DFT results

Within DFT (PBEsol), BaSrMg2O8 in C2 (SL with (m, n) = (2, 2)) is found to have a hole eff. mass (directional harmonic avg.) of 2.302 mₑ.
CuRuAl2 in P4/mmm (SL with (m, n) = (1, 1)) was studied in DFT (PBEsol), where its mean atomic volume equals 13.1 Å³ per atom.